Calculated properties

Compound & Theory & Remark & Thermochemical reaction threshold ΔE(0 K) [eV] \\
\hline
gas-phase dissociative ionization e⁻ + SnH3Et → SnH2Et + H⁺ + 2 e⁻ & CCSD(T)//ωB97X-D3(BJ) & not checked against measurements & 16.83 \\
gas-phase dissociative ionization e⁻ + AlCl(OEt) → Al(OEt)⁺ + Cl + 2 e⁻ & r2SCAN-D4//ωB97X-D3(BJ) & not checked against measurements & 11.67 \\